Calculated properties

Task: estimate the HSE06+D3(BJ) result for VSn3S7Se [P3m1] (-3% biaxial strain in the (0001) plane, other dimensions held).
Answer: largest on-site spin moment 1.146 Bohr magnetons

Task: estimate the HISS result for Ti<sub>2</sub>Nb<sub>2</sub>CrN<sub>5</sub> [R-3m] (R-3m-ordered, unlike-pair fraction 43%).
Answer: largest on-site spin moment 2.522 Bohr magnetons

Task: estimate the MGGAC result for ScNi<sub>2</sub>TaO<sub>6</sub> [R3].
Answer: largest on-site spin moment 1.655 Bohr magnetons

Q: What does vdW-DF2 give for RbCrS<sub>2</sub>O<sub>8</sub> [P-3]?
A: The largest on-site spin moment is 2.761 Bohr magnetons.

Task: estimate the DFT (LDA) result for CdMnTe<sub>2</sub> [Cm] (+2% (001) biaxial strain, out-of-plane dimension fixed).
Answer: largest on-site spin moment 4.682 Bohr magnetons

Q: What does DFT (LDA) give for Na<sub>3</sub>CrH<sub>6</sub> [C2/m]?
A: The largest on-site spin moment is 2.867 Bohr magnetons.

Q: What does PBEsol+SOC give for neodymium bromide [Cmcm]?
A: The largest on-site spin moment is 2.878 Bohr magnetons and the maximum magnitude of the site-projected orbital moment is 1.464 Bohr magnetons.

Task: estimate the BEEF-vdW result for BaSrMnZn2As2O2 [I4mm] (+1% biaxial strain in the (001) plane).
Answer: largest on-site spin moment 4.260 Bohr magnetons

Q: What does DFT-HSE06 give for MnTiCl<sub>6</sub> [R-3] (sheared by +2.25% between the [11-20] and [0001] axes)?
A: The largest on-site spin moment is 4.573 Bohr magnetons, the E(ε) − E(0) is 0.854 meV per atom and the tangential stress is 0.507 GPa.

Q: What does HSE06+D3(BJ) give for W2VSe4Te2 [P3m1] (-2% biaxial strain in the (0001) plane)?
A: The largest on-site spin moment is 1.402 Bohr magnetons.

Task: estimate the DFT (LDA) result for Tl<sub>2</sub>MnGeTe<sub>4</sub> [I-42m].
Answer: largest on-site spin moment 4.624 Bohr magnetons

Task: estimate the r²SCAN50 result for MoSbF<sub>6</sub> [R-3].
Answer: largest on-site spin moment 2.667 Bohr magnetons and median optical transition energy 14.35 eV

Q: What does PBEsol+U give for a sheet of PuBr3?
A: The largest on-site spin moment is 5.106 Bohr magnetons.

Task: estimate the DFT-HSE06 result for Ag<sub>3</sub>Mn<sub>3</sub>VS<sub>8</sub> [R-3m] (+1.5% (0001) biaxial strain).
Answer: largest on-site spin moment 3.998 Bohr magnetons

Task: estimate the DFT (LDA) result for Sc<sub>3</sub>CoPt<sub>2</sub> [P4/mmm] (+0.75% (001) biaxial strain) (remark: doubtful).
Answer: largest on-site spin moment 0.121 Bohr magnetons

Task: estimate the DFT-PBEsol result for WCo<sub>5</sub> [Cmmm] (remark: doubtful).
Answer: largest on-site spin moment 0.982 Bohr magnetons